Computed values

DFT (LDA) run on BaCaHf2O6 (Fm-3m), on the lattice of BaSrHf2O6 finished: computed energy band gap = 3.54 eV